Computed values

Calculations on SiH4 adsorbed on low-cristobalite SiO2(101) with a surface Si–H density of 4.9 nm⁻² (intact molecule, surface coverage 0.61 nm^-2) with ωB97M-V//r²SCAN+rVV10 (remark: not checked against measurements) yield an adsorption energy (negative if bound) of -0.21 eV.